Simulation summary

orthorhombic antimony sulfobromide (space group Pnma, No. 62), +2.25% biaxial strain parallel to (001), zero out-of-plane strain
functional: PBE+D3(BJ)
mean nearest-neighbour distance: 2.650 Å
shortest bond length from Sb to its first coordination sphere: 2.504 Å
d_max from Sb to its first coordination shell: 2.942 Å

WP (space group P-6m2), on the lattice of NbP
functional: PBEsol
mean nearest-neighbour distance: 2.523 Å
average distance from the W site to its 6 nearest neighbors: 2.523 Å

orthorhombic Hf3NbO8 (space group Pmm2, No. 25), ε = -2.25% along [001], all other strain components zero
functional: PBE
mean nearest-neighbour distance: 2.059 Å
shortest bond length from Nb to its first coordination sphere: 2.040 Å
d_max from Nb to its first coordination shell: 2.050 Å

tetragonal NaFeNb2O6 (space group P4/mmm, No. 123), same cell size and shape as NaScNb2O6
functional: PBE
mean nearest-neighbour distance: 2.149 Å
average distance from the Fe site to its 12 nearest neighbors: 2.789 Å

NaPO3 (space group R3m), on the lattice of AgPO3
functional: rev-vdW-DF2
mean nearest-neighbour distance: 1.657 Å

Ni3Cu3Sn2 (space group Pmm2), +3% biaxial strain in the (100) plane, other dimensions held
functional: r2SCAN
mean nearest-neighbour distance: 2.612 Å
shortest bond length from Ni to its first coordination sphere: 2.611 Å
d_max from Ni to its first coordination shell: 2.814 Å

tetragonal FeCoPt (space group I4mm, No. 107), same cell size and shape as FeCoNi
functional: PBEsol
mean nearest-neighbour distance: 2.370 Å
average distance from the Pt site to its 12 nearest neighbors: 2.523 Å

CuAu-ordered copper indium diselenide, ε = +3% along [001], all other strain components zero
functional: PBE
mean nearest-neighbour distance: 2.525 Å
shortest bond length from Cu to its first coordination sphere: 2.473 Å
d_max from Cu to its first coordination shell: 2.473 Å

CuBiOTe (space group P4/nmm), +2% biaxial strain in the (100) plane, other dimensions held
functional: r2SCAN
mean nearest-neighbour distance: 2.510 Å
shortest bond length from Te to its first coordination sphere: 2.663 Å
d_max from Te to its first coordination shell: 2.677 Å

orthorhombic titanium orthosilicate (space group Cmmm, No. 65), same cell size and shape as GeSiO4
functional: PBEsol
mean nearest-neighbour distance: 1.788 Å
average distance from the Ti site to its 6 nearest neighbors: 1.906 Å

orthorhombic NbMoTiVSi4 (space group Pmm2, No. 25), +2.4% biaxial strain parallel to (010), zero out-of-plane strain
functional: PBEsol
mean nearest-neighbour distance: 2.581 Å
shortest bond length from Si to its first coordination sphere: 2.542 Å
d_max from Si to its first coordination shell: 3.159 Å

hexagonal SbB2N3 (space group P-6m2, No. 187), same cell size and shape as AlB2N3
functional: rev-vdW-DF2
mean nearest-neighbour distance: 1.600 Å
average distance from the Sb site to its 3 nearest neighbors: 1.600 Å

trigonal ordered GaTe0.375Se0.375S0.25 (space group P3m1, No. 156)
functional: PBE+D3(BJ)
mean nearest-neighbour distance: 2.487 Å
unit-cell edge length a: 3.857 Å
lattice parameter c: 32.13 Å
average distance from the Ga site to its 4 nearest neighbors: 2.510 Å

monoclinic Ta2WS6 (space group Cm, No. 8), +2% biaxial strain parallel to (001), zero out-of-plane strain
functional: PBE+D3(BJ)
mean nearest-neighbour distance: 2.441 Å
shortest bond length from S to its first coordination sphere: 2.431 Å
d_max from S to its first coordination shell: 2.477 Å

tetragonal YMnAl (space group P4/nmm, No. 129), same cell size and shape as YMnSi
functional: PBEsol
mean nearest-neighbour distance: 2.594 Å
average distance from the Al site to its 4 nearest neighbors: 2.454 Å

trigonal Ta5W5N12 (space group P321, No. 150), under +4.5% shear between [11-20] and [1-100]
functional: PBEsol
mean nearest-neighbour distance: 2.085 Å
shortest bond length from W to its first coordination sphere: 2.062 Å
d_max from W to its first coordination shell: 2.260 Å

tetragonal LiZn (space group P4/mmm, No. 123)
functional: PBEsol
remark: doubtful
mean nearest-neighbour distance: 2.642 Å

tetragonal Sr2HfSnO6 (space group I4/m, No. 87), ε = -3% along [110], all other strain components zero
functional: PBE
mean nearest-neighbour distance: 2.161 Å
shortest bond length from Sr to its first coordination sphere: 2.597 Å
d_max from Sr to its first coordination shell: 2.842 Å

tetragonal OsTcO6 (space group P4/mmm, No. 123)
functional: PBEsol
remark: doubtful
mean nearest-neighbour distance: 1.859 Å

Cd3Hg2S3Se2 (space group R3m), -1.5% biaxial strain in the (0001) plane, other dimensions held
functional: PBE
mean nearest-neighbour distance: 2.575 Å
shortest bond length from S to its first coordination sphere: 2.543 Å
d_max from S to its first coordination shell: 2.581 Å

monoclinic yttrium sesquichloride (space group C2/m, No. 12), +3.6% biaxial strain parallel to (001), zero out-of-plane strain
functional: PBE
mean nearest-neighbour distance: 2.749 Å
shortest bond length from Cl to its first coordination sphere: 2.711 Å
d_max from Cl to its first coordination shell: 2.848 Å

orthorhombic PbSi2CGe2 (space group Imm2, No. 44), same cell size and shape as SnSi2CGe2
functional: r2SCAN
mean nearest-neighbour distance: 2.106 Å
average distance from the Pb site to its 2 nearest neighbors: 2.349 Å

hexagonal Ga2NP (space group P-6m2, No. 187), same cell size and shape as Al2NP
functional: rev-vdW-DF2
mean nearest-neighbour distance: 2.088 Å
average distance from the Ga site to its 3 nearest neighbors: 2.088 Å

tetragonal NaZn2Ge2 (space group I4/mmm, No. 139), ε = +2% along [001], all other strain components zero
functional: PBEsol
mean nearest-neighbour distance: 2.664 Å
shortest bond length from Na to its first coordination sphere: 3.204 Å
d_max from Na to its first coordination shell: 3.437 Å